Task: estimate the r²SCAN+rVV10 result for I4/mcm CuAl2(110) on Pnnm In4Se3(010).
Answer: shortest distance across 2.45 Å and interface dipole -0.123 eV

Q: What does r²SCAN+rVV10 with HSE06 band edges give for cubic PbS(100) with a tetragonal Y2BiO2(001) overlayer (remark: this method failed a lab check: a barrier's change between two metals on one substrate)?
A: The hole barrier is 0.763 eV.

Task: estimate the r²SCAN+rVV10 result for tetragonal CdZnTe2(001) [zincblende (100)] grown on cubic Ge(100).
Answer: work of separation 0.898 J/m², shortest distance across 2.38 Å and interface dipole -0.226 eV

Task: estimate the r²SCAN+rVV10 with HSE06 band edges result for tetragonal TbPO4(100) on cubic Si(111) (remark: 4f levels left out).
Answer: valence offset (film less substrate) -4.02 eV and conduction offset (film less substrate) 2.77 eV